Simulation summary

KTlCl₄ (space group No. 88); GW (G0W0@PBE); computed band gap: 4.9 eV
Ta2WMo6 (space group C2/m), +2% uniaxial strain along [001]; hybrid DFT (HSE06); computed band gap: 0.0 eV
WCu3 (space group I4/mmm); DFT (PBEsol); computed band gap: 0.0 eV
Ge₂S₃H₂ (space group No. 148); GW (G0W0@PBEsol); computed band gap: 4.2 eV
GaSCl (space group R3m); DFT (LDA); computed band gap: 2.3 eV
GaSiTe₃ (space group No. 12); GW (G0W0@r2SCAN); computed band gap: 0.8 eV
Na2SeS (space group P63mc), +0.8% biaxial strain in the (10-10) plane; DFT (LDA); computed band gap: 0.6 eV
MnF₃ (space group No. 15), ↑↑↓↓ spin order; DFT (PBEsol); computed band gap: 0.0 eV
tetragonal HfO₂, sheared by +3% between the [001] and [110] axes; hybrid DFT (HSE06); computed band gap: 6.4 eV [experiment: unstrained HfO2 (phase not stated): band gap = 5.8 eV (approximate value)]
Ag4Ga4Se7Te (space group P3m1); PBEsol+D3(BJ); computed band gap: 0.0 eV
BaYNaSe₃ (space group No. 63); hybrid DFT (HSE06); computed band gap: 2.4 eV
MgCu2F12 (space group P-4m2); PBE0; computed band gap: 2.3 eV
CaCuO₂ (space group No. 65), uniaxial strain ∥ [001]: +1.5%; DFT (PBEsol); computed band gap: 0.0 eV [experiment: unstrained CaCuO2 (P4/mmm): band gap = 1.5 eV]
Sr₄IrAg₃ (space group No. 166); DFT (PBEsol); computed band gap: 0.0 eV
C5Cl3MnO5Sn (space group P21/c), +2% biaxial strain in the (001) plane; hybrid DFT (HSE06); computed band gap: 4.7 eV
Ni₂Cu₄Al₉ (space group No. 164); MS-PBEl; computed band gap: 0.0 eV